Simulation summary

According to transition-state theory on r2SCAN+rVV10, the reaction [C4H10O3P]* + MoOCl4 → Cl* + [C4H10O3P]MoOCl3* at a full inhibitor layer of butylphosphonic acid (bound by BuPO3H2 → PC4H10O3* + ½ H2; 5.4 per nm²), less one molecule per cell, on W (110), bare (1.48 nm² cell, gas at 10 Pa) (remark: not checked against measurements; each molecule is taken to wait as the bound ion; from a constrained structure, not a true saddle; the adsorbed precursor is ionized, so this holds only at about one per cell; the product can fall back, so it assumes a further step that takes 1 s; the reference layer relaxed to a lower form; with estimated vibrations) has a log10 of net reaction events per site per second at 250 °C, disregarding competing reactions of -6.6, a log10 of net reaction events per site per second at 400 °C, disregarding competing reactions of -5.5 and a log10 of net reaction events per site per second at 550 °C, disregarding competing reactions of -4.7.
According to transition-state theory on rev-vdW-DF2//r2SCAN+rVV10, the reaction Hf(NMe2)4 → C8H23HfN4* + H* (by C-H scission; Hf(NMe2)4 = tetrakis(dimethylamido)hafnium) at a full inhibitor layer of 1,3-dimethylimidazol-2-ylidene (bound by IMe → C5H7N2* + ½ H2; 3.8 per nm²) on bare Ru(0001) (1.57 nm² cell, gas at 10 Pa) (remark: not checked against measurements; a higher saddle may lie on the way; a product has no bond to the surface, and might desorb; with estimated vibrations) has a log10 of net reaction events per site per second at 150 °C, disregarding competing reactions of -34.5, a log10 of net reaction events per site per second at 250 °C, disregarding competing reactions of -29.2 and a log10 of net reaction events per site per second at 350 °C, disregarding competing reactions of -25.5.
At the transition-state theory on rev-vdW-DF2//r2SCAN+rVV10 level, the reaction MoO2Cl2 → MoO2Cl* + Cl* at a full inhibitor layer of trimethoxy(propyl)silane (bound by Si(nPr)(OMe)3 + H* → SiC5H13O2* + CH4O; 2.5 per nm²), less one molecule per cell, on a-HfO2 with an OH site density of 6.7 sites/nm² (1.19 nm² cell, gas at 10 Pa) (remark: not checked against measurements; from a constrained structure, not a true saddle; one patch of a glass that a learned potential made; the product can fall back, so it assumes a further step that takes 1 s; with estimated vibrations) shows a log10 of net reaction events per site per second at 250 °C, disregarding competing reactions of -3.3, a log10 of net reaction events per site per second at 400 °C, disregarding competing reactions of -5.6 and a log10 of net reaction events per site per second at 550 °C, disregarding competing reactions of -7.1.
According to transition-state theory on optB88-vdW//r2SCAN+rVV10, the reaction [C8H10N]* + Ru(EtCp)2 → EtCp* + [C8H10N]Ru(EtCp)* (Ru(EtCp)2 = bis(ethylcyclopentadienyl)ruthenium) at a full inhibitor layer of N,N-dimethylaniline (bound by PhNMe2 → C8H10N* + ½ H2; 2.2 per nm²), less one molecule per cell, on clean (100) surface of TiN (1.78 nm² cell, gas at 10 Pa) (remark: not checked against measurements; from a constrained structure, not a true saddle; its electronic state is in doubt; the final products' energy is unknown; with estimated vibrations) has a log10 of net reaction events per site per second at 150 °C, disregarding competing reactions of -51.3, a log10 of net reaction events per site per second at 250 °C, disregarding competing reactions of -39.3 and a log10 of net reaction events per site per second at 350 °C, disregarding competing reactions of -32.8.